First-principles data

When one N atom replacing one O atom in a-InGaZnO4 at a reduced density of 4.75 g/cm³ (charge state 0, bond lengths N–Ga 1.92 and 1.92 Å, N–Zn 1.93 Å) is calculated with DFT-r2SCAN (remark: a learned potential made the glass), the q_Bader of that N is -1.17 e. When N on O's site in amorphous In-Ga-Zn oxide (In:Ga:Zn = 1:4:1) (charge 0, with N bonded to Ga at 1.95 Å, Ga at 1.97 Å, Ga at 2.16 Å, Zn at 2.33 Å) is calculated with DFT-r2SCAN (remark: a learned potential made the glass), the q_Bader of that N is -1.25 e.